Within DFT (r2SCAN), orthorhombic Hf$_{3}$Ru$_{4}$Sn (Pmmm) is found to have a single-crystal elastic constant C44 of 139 GPa, a single-crystal elastic constant C55 of 102 GPa and a single-crystal elastic constant C66 of 101 GPa.
cubic ScZrRhIr (F-43m) was studied in DFT (r2SCAN), where its plasma energy ħω_p equals 5.41 eV, its Fermi velocity v$_{F}$ (rms) equals 5.64 ×10⁵ m/s and its interconnect figure of merit ρλ equals 9.91 ×10⁻¹⁶ Ω m².
Within DFT (r2SCAN), orthorhombic Y$_{4}$AgInO (Cmcm) is found to have a CIELAB lightness L* of 78, a redness (a*) of -1, a b* value of 5 and a C*$_{ab}$ of 5.
Within DFT (r2SCAN), Ag2ScF5 (Pnma) is found to have a shear elastic modulus of 18.5 GPa, an E-modulus of 51.2 GPa, a negative ratio of transverse to axial strain of 0.38, a density ρ of 5.68 g/cm^3, a B of 69.3 GPa and an A^U of 0.53.